Relaxed structures from a DFT study of Ge on P's site in InAl3P4 (P-43m)

They can include metastable forms and reference structures, such as a clean host or a free molecule. Learned potentials proposed many of the starting structures, and made any amorphous part.

A periodic cell (Al18GeIn6P23, charge -1), relaxed in HSE06:
48
Lattice="-5.5794 -5.5794 5.5794 -5.5794 5.5794 5.5794 -5.5794 0 -11.1589" pbc="T T T"
P -7.054 1.464 -7.028
In -11.14 -5.566 -5.574
Al -8.354 -2.764 -5.609
In -11.148 -0.017 -5.579
In -5.564 0.014 -5.609
Al -8.379 2.788 -5.582
Ge -9.682 -4.101 -4.104
P -7.009 -1.424 -4.14
P -9.703 1.453 -4.128
Al -11.184 -2.763 -2.778
Al -5.593 -2.784 -2.792
Al -8.37 -0.005 -2.795
Al -2.787 -0.003 -2.804
Al -11.158 2.789 -2.805
Al -5.566 2.77 -2.802
P -4.121 -1.461 -1.463
P -7.032 1.449 -1.457
P -12.597 1.463 -1.474
P -7.015 -4.133 -1.435
P -9.715 -1.424 -1.432
P -9.693 4.09 -1.44
Al -8.367 -2.78 -0.013
In -11.176 0.015 0.017
In -5.574 -0.008 -0.01
Al -8.375 2.769 0.01
P -9.687 -4.128 1.439
P -4.122 1.456 1.43
P -12.596 -1.485 1.461
P -7.036 -1.448 1.451
P -9.708 1.453 1.474
P -7.032 4.11 1.452
Al -5.587 -2.785 2.793
Al -13.932 -0.03 2.805
Al -8.371 -0.002 2.793
Al -2.78 0.012 2.763
Al -5.573 2.776 2.783
P -7.048 -4.134 4.103
P -9.703 -1.462 4.12
P -4.115 -1.429 4.087
P -7.032 1.446 4.126
P -4.135 4.106 4.106
Al -8.356 -2.789 5.568
In -11.149 -0.005 5.59
Al -8.371 2.782 5.582
P -7.062 -1.427 7.034
P -9.712 1.459 7.041
P -7.046 4.112 7.016
Al -8.383 0.011 8.379

A periodic cell (Al18GeIn6P23, net moment 1 μB), relaxed in HSE06:
48
Lattice="-5.5794 -5.5794 5.5794 -5.5794 5.5794 5.5794 -5.5794 0 -11.1589" pbc="T T T"
P -7.037 -1.458 -9.675
P -7.077 1.457 -7.007
Al -8.33 -2.755 -5.673
In -5.555 0.013 -5.602
Al -8.369 2.788 -5.549
P -7.022 -1.44 -4.157
Ge -9.628 -4.069 -4.071
P -9.699 1.442 -4.128
Al -11.273 -2.772 -2.788
Al -5.595 -2.788 -2.801
Al -8.364 -0.014 -2.801
Al -2.789 -0.005 -2.79
Al -11.123 2.783 -2.794
Al -5.548 2.757 -2.793
P -7.029 -4.135 -1.456
P -9.723 -1.466 -1.482
P -4.124 -1.465 -1.461
P -7.032 1.446 -1.463
P -12.569 1.455 -1.488
P -15.257 -1.447 -1.449
P -9.683 4.083 -1.421
Al -8.37 -2.784 -0.025
In -11.151 -0.001 0.003
In -5.571 0.002 -0.008
Al -8.361 2.757 0.02
P -9.672 -4.13 1.439
P -7.036 -1.45 1.438
P -4.131 1.48 1.447
P -12.561 -1.499 1.458
P -9.705 1.447 1.475
P -7.036 4.123 1.459
Al -5.58 -2.765 2.778
Al -13.906 -0.093 2.812
Al -8.363 -0.002 2.788
Al -2.8 0.033 2.775
Al -5.585 2.801 2.798
P -7.047 -4.091 4.113
P -9.706 -1.448 4.116
P -4.126 -1.415 4.084
P -7.034 1.458 4.128
In -5.656 5.534 5.525
Al -8.386 -2.767 5.576
In -11.156 0 5.582
In -5.58 -0.008 5.581
Al -8.365 2.796 5.58
P -7.092 -1.411 7.03
P -9.719 1.475 7.029
Al -8.382 0.046 8.369

A periodic cell (Al18GeIn6P23, charge +1, net moment 2 μB), relaxed in HSE06:
48
Lattice="-5.5794 -5.5794 5.5794 -5.5794 5.5794 5.5794 -5.5794 0 -11.1589" pbc="T T T"
P -7.053 -1.458 -9.675
P -7.103 1.435 -6.978
Al -8.219 -2.76 -5.705
In -5.561 0.017 -5.585
Al -8.401 2.787 -5.553
Ge -9.688 -4.021 -4.073
P -7.019 -1.453 -4.131
P -9.705 1.434 -4.131
Al -8.373 -0.008 -2.797
Al -2.79 -0.011 -2.793
Al -11.121 2.79 -2.825
Al -5.558 2.76 -2.783
Al -11.319 -2.751 -2.705
P -7.028 -4.097 -1.464
P -9.716 -1.466 -1.472
P -4.12 -1.451 -1.451
P -15.267 -1.446 -1.461
P -12.543 1.431 -1.521
P -7.037 1.445 -1.464
P -9.701 4.12 -1.453
Al -8.382 -2.781 -0.003
In -11.127 0.011 0.001
In -5.582 0.001 -0.002
Al -8.349 2.778 0.005
P -12.558 -1.496 1.423
P -7.042 -1.452 1.445
P -9.684 -4.13 1.453
P -9.689 1.46 1.46
P -4.13 1.462 1.45
P -7.03 4.129 1.455
Al -5.589 -2.773 2.779
Al -8.36 0.004 2.789
Al -2.816 0.013 2.79
Al -11.134 2.8 2.778
Al -5.588 2.786 2.788
Al -13.793 -0.129 2.865
P -7.055 -4.094 4.111
P -9.703 -1.453 4.111
P -4.128 -1.464 4.126
P -7.032 1.457 4.131
In -5.679 5.51 5.498
Al -8.392 -2.775 5.582
In -11.15 -0.012 5.576
In -5.586 -0.01 5.581
Al -8.373 2.788 5.573
P -7.081 -1.426 7.03
P -9.728 1.478 7.026
Al -8.393 0.033 8.35

A periodic cell (Al18GeIn6P23, charge +3, net moment 2 μB), relaxed in HSE06:
48
Lattice="-5.5794 -5.5794 5.5794 -5.5794 5.5794 5.5794 -5.5794 0 -11.1589" pbc="T T T"
P -7.065 -1.476 -9.658
P -7.073 1.422 -7.024
Al -8.182 -2.596 -5.78
In -5.529 0.051 -5.608
Al -8.396 2.753 -5.572
P -7.007 -1.417 -4.113
P -9.715 1.434 -4.145
Ge -9.171 -3.77 -3.581
Al -2.791 -0.012 -2.785
Al -8.363 0.05 -2.799
Al -11.147 2.748 -2.828
Al -5.545 2.735 -2.771
Al -11.371 -2.596 -2.61
P -7.169 -4.062 -1.6
P -15.232 -1.46 -1.482
P -4.123 -1.457 -1.46
P -9.679 -1.425 -1.45
P -12.617 1.429 -1.51
P -7.026 1.448 -1.452
P -9.757 4.021 -1.388
Al -8.393 -2.778 0.033
In -11.185 0.049 0.017
In -5.584 -0.016 -0.011
Al -8.345 2.734 0.034
P -12.536 -1.555 1.394
P -7.039 -1.458 1.442
P -4.149 1.458 1.435
P -7.055 4.133 1.448
P -9.678 -4.138 1.466
P -9.691 1.428 1.464
Al -5.59 -2.784 2.753
Al -8.353 -0.011 2.789
Al -2.833 0.026 2.756
Al -11.111 2.801 2.753
Al -5.591 2.784 2.764
Al -13.774 -0.388 2.955
P -7.051 -4.069 4.119
P -9.704 -1.456 4.092
P -4.161 -1.432 4.094
P -7.04 1.468 4.104
In -5.821 5.336 5.341
Al -8.417 -2.78 5.59
In -11.171 -0.058 5.552
In -5.598 0.023 5.556
Al -8.383 2.776 5.551
P -7.072 -1.418 6.999
P -9.767 1.471 6.973
Al -8.424 0.039 8.305

A periodic cell (Al18GeIn6P23, charge +3), relaxed in DD-RSH-CAM with forces of up to 0.11 eV/Å left:
48
Lattice="-5.5794 -5.5794 5.5794 -5.5794 5.5794 5.5794 -5.5794 0 -11.1589" pbc="T T T"
P -7.087 -1.479 -9.643
P -9.712 -1.494 -7.002
P -7.197 1.384 -6.928
Al -8.185 -2.62 -5.572
In -5.441 0.14 -5.644
Al -8.484 2.765 -5.536
P -6.855 -1.29 -4.185
P -9.758 1.429 -4.112
Ge -9.228 -3.552 -3.401
Al -8.284 0.068 -2.873
Al -2.794 -0.002 -2.797
Al -11.19 2.74 -2.799
Al -5.529 2.743 -2.809
Al -11.522 -2.758 -2.597
P -7.227 -4.035 -1.742
P -9.617 -1.53 -1.65
P -4.112 -1.482 -1.489
P -12.666 1.457 -1.471
P -7 1.461 -1.474
P -9.758 4.008 -1.393
In -11.184 0.003 -0.088
Al -8.348 -2.747 -0.011
In -5.55 -0.007 -0.035
Al -8.347 2.712 0.012
P -9.604 -4.07 1.442
P -12.547 -1.548 1.356
P -7.004 -1.45 1.423
P -9.688 1.365 1.402
P -7.074 4.121 1.44
P -4.144 1.458 1.452
Al -11.089 2.824 2.655
Al -5.586 -2.776 2.785
Al -8.335 -0.014 2.768
Al -2.876 -0.017 2.795
Al -5.598 2.783 2.772
Al -13.689 -0.477 3.047
P -7.07 -4.064 4.119
P -9.699 -1.453 4.068
P -7.041 1.456 4.109
In -5.825 5.4 5.415
Al -8.426 -2.777 5.596
In -11.134 -0.088 5.586
In -5.596 -0.01 5.559
Al -8.38 2.773 5.551
P -7.091 -1.43 7.025
P -9.768 1.483 6.988
Al -8.436 0.041 8.336
P -9.699 -1.435 9.701

A periodic cell (Al18GeIn6P23, charge +2, net moment 3 μB), relaxed in DD-RSH-CAM:
48
Lattice="-5.5794 -5.5794 5.5794 -5.5794 5.5794 5.5794 -5.5794 0 -11.1589" pbc="T T T"
P -7.047 -1.46 -9.681
P -7.075 1.421 -7.001
Al -8.215 -2.625 -5.783
In -5.556 0.01 -5.57
Al -8.395 2.78 -5.562
P -7.041 -1.468 -4.102
P -9.706 1.445 -4.133
Ge -9.615 -4.043 -4.03
Al -8.37 0.024 -2.798
Al -2.784 -0.019 -2.792
Al -11.136 2.782 -2.823
Al -5.559 2.758 -2.775
Al -11.366 -2.628 -2.635
P -7.035 -4.104 -1.464
P -15.256 -1.461 -1.47
P -9.673 -1.472 -1.471
P -4.116 -1.459 -1.464
P -12.583 1.432 -1.497
P -7.032 1.448 -1.46
P -9.726 4.08 -1.422
Al -8.37 -2.803 0.02
In -11.143 0.013 0.007
In -5.58 -0.014 -0.009
Al -8.343 2.761 0.016
P -12.569 -1.501 1.423
P -7.045 -1.455 1.448
P -4.141 1.469 1.44
P -9.687 -4.134 1.47
P -9.681 1.444 1.46
P -7.036 4.124 1.453
Al -2.812 0.029 2.75
Al -5.596 -2.788 2.758
Al -8.361 -0.011 2.793
Al -11.126 2.778 2.78
Al -5.595 2.785 2.782
Al -13.779 -0.199 2.946
P -7.048 -4.097 4.11
P -9.702 -1.461 4.108
P -4.159 -1.423 4.076
P -7.045 1.462 4.114
In -5.659 5.51 5.493
Al -8.4 -2.792 5.57
In -11.142 -0.028 5.583
In -5.59 0.022 5.568
Al -8.371 2.789 5.56
P -7.082 -1.42 7.002
P -9.718 1.477 7.017
Al -8.406 0.032 8.346

A periodic cell (Al18GeIn6P23, charge +1), relaxed in DD-RSH-CAM:
48
Lattice="-5.5794 -5.5794 5.5794 -5.5794 5.5794 5.5794 -5.5794 0 -11.1589" pbc="T T T"
P -7.059 -1.472 -9.621
P -7.088 1.447 -6.99
Al -8.291 -2.719 -5.704
In -5.533 0.02 -5.595
Al -8.366 2.773 -5.527
P -7.01 -1.442 -4.148
P -9.697 1.431 -4.124
Ge -9.534 -3.977 -3.974
Al -11.342 -2.759 -2.778
Al -8.351 -0.011 -2.803
Al -2.785 -0.008 -2.796
Al -11.102 2.768 -2.784
Al -5.547 2.75 -2.781
P -7.045 -4.126 -1.489
P -9.704 -1.5 -1.517
P -4.114 -1.459 -1.462
P -7.026 1.44 -1.455
P -12.564 1.453 -1.496
P -15.221 -1.431 -1.434
P -9.682 4.065 -1.404
Al -8.362 -2.793 -0.026
In -11.141 -0.014 -0.015
In -5.573 -0.004 0
Al -8.345 2.748 0.031
P -12.541 -1.514 1.443
P -7.052 -1.448 1.441
P -9.662 -4.116 1.451
P -9.701 1.437 1.464
P -4.136 1.485 1.451
P -7.026 4.127 1.466
Al -5.579 -2.75 2.761
Al -13.886 -0.165 2.824
Al -8.366 0.003 2.793
Al -2.823 0.049 2.793
Al -11.153 2.789 2.772
Al -5.588 2.801 2.805
P -7.049 -4.054 4.12
P -9.706 -1.449 4.11
P -4.133 -1.42 4.082
P -7.039 1.468 4.132
In -5.799 5.401 5.422
Al -8.408 -2.748 5.59
In -11.165 -0.004 5.563
In -5.58 0.001 5.575
Al -8.38 2.788 5.58
P -7.104 -1.394 7.021
P -9.737 1.473 7.027
Al -8.38 0.066 8.357

A periodic cell (Al18GeIn6P23, charge -1), relaxed in DD-RSH-CAM with forces of up to 0.10 eV/Å left:
48
Lattice="-5.5794 -5.5794 5.5794 -5.5794 5.5794 5.5794 -5.5794 0 -11.1589" pbc="T T T"
P -7.058 1.465 -7.028
In -11.144 -5.571 -5.579
Al -8.349 -2.759 -5.615
In -11.148 -0.017 -5.58
In -5.563 0.015 -5.61
Al -8.38 2.788 -5.581
Ge -9.679 -4.099 -4.102
P -7.01 -1.423 -4.138
P -9.702 1.454 -4.126
Al -11.19 -2.757 -2.773
Al -5.593 -2.783 -2.791
Al -8.37 -0.005 -2.794
Al -2.788 -0.003 -2.804
Al -11.157 2.789 -2.806
Al -5.565 2.769 -2.801
P -4.118 -1.463 -1.465
P -12.598 1.465 -1.478
P -7.034 1.45 -1.458
P -7.015 -4.131 -1.435
P -9.712 -1.424 -1.433
P -9.691 4.085 -1.44
Al -8.366 -2.78 -0.013
In -11.176 0.016 0.018
In -5.574 -0.008 -0.011
Al -8.374 2.768 0.012
P -9.685 -4.126 1.44
P -4.121 1.459 1.43
P -12.596 -1.489 1.463
P -7.038 -1.448 1.453
P -9.707 1.455 1.478
P -7.034 4.108 1.454
Al -5.588 -2.785 2.792
Al -13.927 -0.037 2.811
Al -8.371 -0.002 2.794
Al -2.78 0.014 2.762
Al -5.573 2.775 2.782
P -7.051 -4.132 4.1
P -9.7 -1.464 4.117
P -4.113 -1.43 4.081
P -7.034 1.447 4.125
P -4.133 4.102 4.102
Al -8.357 -2.788 5.567
In -11.148 -0.006 5.59
Al -8.372 2.781 5.581
P -7.067 -1.427 7.036
P -9.711 1.461 7.043
P -7.049 4.109 7.018
Al -8.384 0.012 8.379

A periodic cell (Al18GeIn6P23, net moment 1 μB), relaxed in DD-RSH-CAM:
48
Lattice="-5.5794 -5.5794 5.5794 -5.5794 5.5794 5.5794 -5.5794 0 -11.1589" pbc="T T T"
P -7.04 -1.46 -9.673
P -7.082 1.459 -7.007
Al -8.327 -2.751 -5.679
In -5.554 0.014 -5.603
Al -8.371 2.789 -5.548
P -7.024 -1.441 -4.155
Ge -9.625 -4.066 -4.068
P -9.697 1.443 -4.126
Al -11.279 -2.768 -2.784
Al -5.595 -2.787 -2.801
Al -8.364 -0.014 -2.801
Al -2.789 -0.005 -2.79
Al -11.122 2.783 -2.796
Al -5.547 2.755 -2.792
P -7.031 -4.133 -1.457
P -15.254 -1.45 -1.453
P -9.72 -1.468 -1.484
P -4.122 -1.467 -1.464
P -7.033 1.447 -1.464
P -12.569 1.457 -1.492
P -9.681 4.078 -1.421
Al -8.369 -2.784 -0.025
In -11.151 -0.001 0.003
In -5.57 0.001 -0.008
Al -8.361 2.755 0.022
P -9.669 -4.128 1.44
P -7.038 -1.451 1.44
P -4.13 1.482 1.448
P -12.561 -1.503 1.46
P -9.704 1.449 1.478
P -7.038 4.121 1.462
Al -5.582 -2.764 2.778
Al -13.902 -0.099 2.817
Al -8.363 -0.002 2.788
Al -2.8 0.034 2.773
Al -5.585 2.8 2.798
P -7.049 -4.089 4.11
P -9.704 -1.451 4.114
P -4.124 -1.415 4.079
P -7.036 1.46 4.126
In -5.656 5.533 5.525
Al -8.386 -2.766 5.575
In -11.155 -0.001 5.582
In -5.58 -0.008 5.581
Al -8.365 2.795 5.58
P -7.097 -1.411 7.031
P -9.718 1.478 7.031
Al -8.384 0.047 8.37

A periodic cell (Al18GeIn6P23, charge +1, net moment 2 μB), relaxed in DD-RSH-CAM:
48
Lattice="-5.5794 -5.5794 5.5794 -5.5794 5.5794 5.5794 -5.5794 0 -11.1589" pbc="T T T"
P -7.056 -1.46 -9.673
P -7.108 1.437 -6.977
Al -8.218 -2.757 -5.71
In -5.561 0.017 -5.586
Al -8.403 2.788 -5.552
Ge -9.68 -4.018 -4.068
P -7.021 -1.455 -4.129
P -9.703 1.435 -4.129
Al -8.374 -0.008 -2.797
Al -2.79 -0.011 -2.793
Al -11.12 2.79 -2.827
Al -5.557 2.759 -2.783
Al -11.323 -2.749 -2.703
P -7.031 -4.095 -1.467
P -9.714 -1.469 -1.474
P -4.118 -1.453 -1.454
P -15.265 -1.449 -1.464
P -12.543 1.433 -1.525
P -7.039 1.447 -1.466
P -9.699 4.114 -1.452
Al -8.383 -2.781 -0.003
In -11.127 0.011 0.001
In -5.581 0.001 -0.002
Al -8.349 2.776 0.007
P -12.558 -1.501 1.425
P -7.045 -1.453 1.447
P -9.681 -4.128 1.455
P -9.687 1.461 1.463
P -4.128 1.465 1.451
P -7.032 4.127 1.457
Al -5.59 -2.772 2.779
Al -8.359 0.004 2.79
Al -2.816 0.015 2.788
Al -11.134 2.801 2.778
Al -5.588 2.786 2.788
Al -13.791 -0.135 2.867
P -7.058 -4.092 4.109
P -9.701 -1.455 4.108
P -4.126 -1.464 4.12
P -7.034 1.458 4.129
In -5.676 5.513 5.501
Al -8.392 -2.774 5.581
In -11.15 -0.012 5.575
In -5.585 -0.011 5.58
Al -8.373 2.788 5.572
P -7.086 -1.426 7.032
P -9.727 1.481 7.028
Al -8.395 0.034 8.351

A periodic cell (Al18GeIn6P23, charge +3, net moment 2 μB), relaxed in DD-RSH-CAM:
48
Lattice="-5.5794 -5.5794 5.5794 -5.5794 5.5794 5.5794 -5.5794 0 -11.1589" pbc="T T T"
P -7.066 -1.476 -9.657
P -7.079 1.424 -7.024
Al -8.184 -2.599 -5.783
In -5.53 0.052 -5.608
Al -8.398 2.754 -5.571
P -7.012 -1.421 -4.111
P -9.714 1.436 -4.144
Ge -9.173 -3.77 -3.583
Al -2.789 -0.012 -2.785
Al -8.364 0.051 -2.799
Al -11.147 2.749 -2.829
Al -5.543 2.734 -2.77
Al -11.374 -2.598 -2.613
P -7.176 -4.061 -1.606
P -15.23 -1.46 -1.483
P -4.12 -1.461 -1.463
P -9.677 -1.43 -1.455
P -12.617 1.431 -1.515
P -7.028 1.449 -1.453
P -9.757 4.016 -1.388
Al -8.393 -2.778 0.032
In -11.186 0.049 0.017
In -5.583 -0.017 -0.012
Al -8.344 2.734 0.035
P -12.534 -1.56 1.394
P -7.041 -1.46 1.445
P -4.147 1.461 1.436
P -9.674 -4.137 1.469
P -9.688 1.43 1.467
P -7.057 4.132 1.451
Al -5.59 -2.784 2.754
Al -8.353 -0.012 2.79
Al -2.833 0.027 2.754
Al -11.111 2.8 2.753
Al -5.59 2.786 2.765
Al -13.776 -0.393 2.952
P -7.051 -4.067 4.12
P -9.702 -1.458 4.091
P -4.159 -1.432 4.089
P -7.042 1.47 4.102
In -5.803 5.353 5.36
In -11.174 -0.055 5.549
Al -8.416 -2.781 5.59
In -5.598 0.022 5.555
Al -8.382 2.776 5.552
P -7.076 -1.418 7.001
P -9.767 1.473 6.974
Al -8.426 0.04 8.305
